Calculated properties

DFT-PBEsol gives Lu5Au2Te2 in Cmce (crystal structure from r²SCAN, cell edges b, c, a in order of increasing length) (remark: without dispersion, so weakly bound layers or chains may lie too far apart) an average carrier speed at the Fermi level of 1.92 ×10⁵ m/s. hybrid DFT (HSE06) predicts that Mg on In's site near the interface of amorphous Al2O3 on bixbyite In2O3(001) (3.8 Å into the bixbyite In2O3 from interface 1) (remark: one site in one model; this method missed its lab check) has a charge-transition level (+1/-1) above the valence band edge of bixbyite In2O3 of 1.01 eV. transition-state theory with Eckart tunneling on PBE0-D3(BJ)//ωB97X-D3(BJ) gives the gas-phase protolysis RhCp(CO)2 + HI → RhI(CO)2 + CpH (remark: the same calculation in ωB97M-V missed its lab check on rates) a log₁₀ of the rate coefficient in cm³ molecule⁻¹ s⁻¹ at 100 °C in the high-pressure limit of -24.2, a log₁₀ of the rate coefficient in cm³ molecule⁻¹ s⁻¹ at 200 °C in the high-pressure limit of -22.0, a log₁₀ of the rate coefficient in cm³ molecule⁻¹ s⁻¹ at 300 °C in the high-pressure limit of -20.6 and a log₁₀ of the rate coefficient in cm³ molecule⁻¹ s⁻¹ at 400 °C in the high-pressure limit of -19.6. PBE0-D3(BJ)//ωB97X-D3(BJ) predicts that the gas-phase dissociation TaFCl2 → TaCl2 + F (remark: not checked against measurements; a ground state's spin is unsure) has a 0 K bond dissociation energy of 6.24 eV. B3LYP-D4/C-PCM gives the second intermediate in the aqueous cleavage of the Si-O bond of SiF3-OB(OH)3⁻ (a cluster model of borosilicate glass) by F⁻ (3 further explicit waters, etchant at 1 mol/L, associative path; at this point: adduct) (remark: continuum solvation is poor at so high a charge) an internuclear distance of the scissile Si–O bond to the leaving group of 1.702 Å. r2SCAN+rVV10 on rescaled rev-vdW-DF2 geometries gives Cl in place of one Ti atom 4.7 Å below the Si-terminated C54-TiSi2(111) surface (axes a < b < c, Cl relaxes off the site) (remark: the same calculation in rev-vdW-DF2 missed its lab check on pure metals; the clean surface is partly reconstructed) an E_sub (Cl from HCl(g) − ½H2(g), Ti to Ti(s)) of 6.11 eV. r2SCAN ΔSCF predicts that an In atom (with a share of the trapped electrons; neighbours O at 2.12, 2.16, 2.24, 2.46 and 2.51 Å; nearest metal In at 2.81 Å; 3.75 Å from the defect) at interstitial H (charge -1; as a hydroxyl; nearest metals Ga at 2.3 Å, In at 2.4 Å, In at 2.6 Å, Zn at 2.7 Å and In at 2.7 Å) in a-In–Ga–Zn–O with cation ratio In:Ga:Zn = 4:1:1 (remark: not checked against measurements; a learned potential made the glass; metals trap two of the electrons, and in HSE06 such forms are almost never as stable as charge +1; without the cell's charged background, about 0.2 eV higher per unit of positive charge) has an In 3d core-level shift (CLS) from the mean In binding energy in the pristine film of -0.42 eV. PBEsol on HSE06 geometries predicts that a selenium atom occupying an oxygen lattice site (Se_O) in InGaZnO4 in P2/m (Ga and Zn ordered in rows, charge +3, spin 1/2, on the O site with 1 Ga and 3 In at a mean 2.15 Å, about C1 symmetry, nucleus: In with 6 O at 2.14 to 2.22 Å, 4.19 Å from the atom with the most spin) (remark: this charge is never the stable one) has a ¹¹⁵In nuclear quadrupole coupling constant of 127 MHz and an atomic spin population (Voronoi partitioning) of 0.010 electrons. rev-vdW-DF2 gives the band of the scissor of GeH2 bonded to two Si (2 modes per cell) at the reacting site before the step H* + H* → H2(g) (with one atom from each of two neighbouring top atoms that aren't dimerised (GeH-H and GeH-H); each site atom also has an outer H) on H-covered Si(001)-2×1 (2.4 nm² cell) an intensity-weighted mean harmonic frequency of 814 1/cm. rev-vdW-DF2 on r2SCAN+rVV10 geometries gives one sodium atom on an unsupported 1H-MoSe2 monolayer with a pair of selenium vacancies stacked directly above one another in the two faces (remark: the same calculation in r2SCAN+rVV10 missed its lab check) a binding energy at the global-minimum site with respect to the free atom, positive if bound of 1.90 eV, a transition-state energy for penetration relative to the free atom of 2.35 eV, an energy at the global minimum site vs. adatom on the pristine sheet of -1.03 eV and a relative energy of the pass-through transition state (zero: adatom on pristine sheet) of 3.22 eV. ωB97X-D3(BJ) predicts that the gas-phase reaction HfI4 + Si(NH2)4 → Hf(NH2)I3 + SiI(NH2)3 (second reactant: a molecular model of an amino group; surface modeled: silicon nitride) (remark: another of the model's groups binds in the highest saddle, which may lie too low) has a molar activation entropy from infinitely separated reactants along the singlet reaction path at 1 bar and 298 K of -183.5 J/(mol K) and a ΔE_ZPE (singlet TS minus separated reactants) of 8.2 kJ mol⁻¹. B3LYP-D4/C-PCM with no outer waters predicts that the triply charged cation [Cr(C3H4N2)(H2O)5]³⁺ in water (octahedral, quartet, ligand bound by 1 ring N, protonated at ring N; ligand, in any protonation state: imidazole) has a distance from the most positive H to its bonded O atom of 0.974 Å, a zero point energy EZP of 527.9 kJ mol⁻¹ and a CN(Cr) of 6. HSE06 on r2SCAN geometries gives an O atom (bonded to 4 In; 2.48 Å from the defect) at an O vacancy holding two H (charge +2; as one H on metal and a hydroxyl; the missing O was bonded to 4 In; nearest metals In at 1.9 Å, In at 2.2 Å, In at 2.3 Å, In at 2.3 Å and Zn at 3.5 Å) in non-crystalline In-Zn oxide of metal composition In:Zn = 1:1 (remark: such values missed their lab check; a learned potential made the glass) a C_Q(¹⁷O) of -1.95 MHz. r2SCAN+rVV10 predicts that wurtzite AlN doped with O (6.25% of anion sites), charge-compensated by cation vacancies (2.08% of cation sites) (Al47N45O3 supercell, zero stress) (remark: this method missed its lab check) has a kt^2 of 6.8 %. RPBE//r2SCAN+rVV10 gives the removal of one surface atom as MgF2(g) on fluorinated MgO(111), with 13.1 bridging F per nm², after replacing 4.4 O per nm² by 2 F each (0.92 nm² cell) (remark: not checked against measurements; a rebuilt layer, which a real surface needn't reach; an upper bound) a ΔE_rem (minimum over sites found, any ligands supplied by the surface) of 3.52 eV. ωB97M-V//ωB97X-D3(BJ) predicts that gaseous SiI2 (name: diiodosilylene) has an energy of the relaxed cation relative to the cation at the neutral geometry of -0.31 eV and an anion relaxation energy (E_relaxed − E_neutral geometry) of -0.27 eV. r2SCAN+rVV10 predicts that perovskite-type SrTiO3 (fully strained epitaxial (110) film on SrNbO3, monoclinic Cc phase) (remark: not checked against measurements) has an O character of the VBM of 0.98, a Ti character of the CBM of 0.91 and an O character of the CBM of 0.07. DFT (r2SCAN) predicts that a nickel interstitial defect (Ni_i) in TiN in Fm-3m (remark: not checked against measurements) has a solution energy of Ni relative to bulk Ni of 6.12 eV. ωB97M-V/SMD//B3LYP-D4 with 12 explicit outer waters gives the reaction [Ca(H2O)8]²⁺ ⇌ [Ca(OH)(H2O)6]⁺ + H2O + H⁺ in aqueous solution (remark: this method missed its lab check; the method's mean absolute error on like measurements is 1.6 log units) a pKa (25 °C) of 10.7 and a standard Gibbs free energy of reaction at 25 °C of 60.8 kJ mol⁻¹. ωB97M-V//ωB97X-D3(BJ) predicts that gaseous Zr(OMe)2 (name: dimethoxozirconium) has a Zr 5s character of the excess-electron orbital in the relaxed anion of 68 %, a Zr 4d character of the excess-electron orbital in the relaxed anion of 23 %, a proportion of the added electron's orbital lying outside the occupied shells of the free atoms at the optimized anion geometry of 7 % and a r_rms (added-electron orbital, anion at its optimized geometry) of 2.7 Å. r2SCAN+rVV10 gives the reaction O-H* + Zr(NMe2)4 → O-Zr(NMe2)3* + HNMe2 (Zr(NMe2)4 = tetrakis(dimethylamido)zirconium) at a full inhibitor layer of bis(dimethylamino)dimethylsilane (bound by SiMe2(NMe2)2 + H* → SiC4H12N* + C2H7N; 2.3 per nm²), less one molecule per cell, on hydroxylated monoclinic ZrO2(-111) facet bearing 4.5 bridging OH groups per square nanometer (1.33 nm² periodic slab model) a reacting H···N separation at the transition state of 1.40 Å, a reacting Zr···O separation at the transition state of 2.81 Å, a reacting O···H separation at the transition state of 1.14 Å and a reacting Zr···N separation at the transition state of 2.29 Å. harmonic transition-state theory on RPBE//rev-vdW-DF2 predicts that the reaction Ta(N(CH3)2)2(NH2)* + H* → Ta(N(CH3)2)(NH2)* + HN(CH3)2* on N-terminated ε-TaN(10-11) (remark: the saddle is only one stage's, and another may be higher; DFT didn't follow the whole path) has a lg(kf/s⁻¹) at 200 °C, site-normalised, unit coverages of -9.8, a lg(kf/s⁻¹) at 300 °C, site-normalised, unit coverages of -5.7, a lg(kf/s⁻¹) at 400 °C, site-normalised, unit coverages of -2.8 and a 300 °C reverse rate constant per site at unit coverages, log10(k/s⁻¹) of 0.0. B2GP-PLYP-D3(BJ)//ωB97X-D3(BJ) gives the gas-phase dissociative ionization e⁻ + TaCl5(NCMe) → TaCl5⁺ + MeCN + 2 e⁻ (NCMe: acetonitrile) (remark: not checked against measurements) an Eth (thermochemical, 0 K) of 11.18 eV. LAK ΔSCF on r2SCAN geometries predicts that an O atom (of a hydroxyl; neighbours Zn at 2.05 Å (which has 4 O), In at 2.39 Å (4 O), In at 2.64 Å (6 O); H at 0.977 Å; 0.98 Å from the defect) at interstitial H (charge -1; as a hydroxyl; nearest metals Zn at 2.3 Å, Zn at 2.5 Å, In at 2.6 Å, In at 2.6 Å and In at 2.9 Å) in a-In–Ga–Zn–O with cation ratio In:Ga:Zn = 3:1:2 (remark: a learned potential made the glass; it may ionize in a larger cell; metals trap two of the electrons, and in HSE06 such forms are almost never as stable as charge +1; without the cell's charged background, about 0.2 eV higher per unit of positive charge) has an O 1s core-level shift (CLS) from the mean O binding energy in the pristine film of 0.92 eV.